DFT results

SrPb(CN$_2$)Cl$_2$ (space group Cm) / r²SCAN / conduction-band effective mass 0.97 m_e
Cs$_3$BaMn$_2$F$_9$ (space group P-3m1) / r²SCAN+U / conduction-band effective mass 0.47 m_e
AgSbSe (space group Pnma) / r²SCAN+rVV10 / conduction-band effective mass 0.36 m_e
beta-FeSe (space group P4/nmm) / r²SCAN+rVV10 / conduction-band effective mass 2.40 m_e
IrTa(PO$_4$)$_3$ (space group P1) / r²SCAN / conduction-band effective mass 18.00 m_e
Cs$_2$GeS$_4$ (space group C2/m) / r²SCAN+rVV10 / conduction-band effective mass 1.10 m_e
Sr$_2$NiRhO$_6$ (space group P2$_1$/c) / r²SCAN+U / conduction-band effective mass 3.40 m_e
BaTi$_2$F$_{10}$ (space group C2/c) / r²SCAN / conduction-band effective mass 8.10 m_e
V$_2$O$_3$F$_3$ (space group P1) / r²SCAN+U / conduction-band effective mass 8.70 m_e
TlCo2O4 (space group P2/m) / r²SCAN+U / conduction-band effective mass 1.20 m_e
Rb$_2$NaVBr$_6$ (space group Fm-3m) / r²SCAN+U+rVV10 / conduction-band effective mass 5.40 m_e
Ca$_3$HfZr$_2$N$_6$ (space group C2/m) / r²SCAN / conduction-band effective mass 0.31 m_e
Rb$_2$MgZr$_2$Se$_6$ (space group C2/m) / r²SCAN+rVV10 / conduction-band effective mass 0.94 m_e
Y$_6$RhO$_{12}$ (space group R-3) / r²SCAN / conduction-band effective mass 19.00 m_e
Ba4Sb2SiSe11 (space group Cmc21) / r²SCAN+rVV10 / conduction-band effective mass 0.66 m_e
C$_9$H$_{14}$BrNO (space group Cc) / r²SCAN+rVV10 / conduction-band effective mass 3.80 m_e